DFT results

Crystal	Case	Theory	Remark	Result
Ta at the coincidence interface of Rh(111) with Ta-terminated WC-type TaN(0001)	solute coverage 1 atom per 1.00 nm², 16:13 coincidence cell, 13.9° rotation, TaN strained 1.5% and 1.5%	DFT-PBEsol	not checked against measurements; an idealized interface, with no sites tried inside the TaN	minimum segregation energy over all sites, relative to a substitutional site in bulk Rh (negative if bound) 0.14 eV
aluminum at the Σ5 (001) twist grain boundary in face-centered cubic rhodium	Rh substitutional site, 1.1 Å off the boundary plane, 1 solute/0.72 nm²	DFT-r2SCAN	this method missed its lab check	impurity segregation energy with respect to the substitutional position in bulk Rh (negative = attractive) -0.13 eV
Pt segregant at the Al-terminated Rh(111)/α-Al2O3(0001) coincidence interface	solute on the most open Rh site, one per 0.75 nm², 3:1 cell match, 30° rotation, Al2O3 strain -2.2% and -2.2%	DFT-r2SCAN	not checked against measurements; an idealized interface, with no sites tried inside the Al2O3; the cell's two interfaces act on each other across the thin layer; the host has moments that may be an artifact	impurity segregation energy with respect to the substitutional position in bulk Rh (negative = attractive) 0.04 eV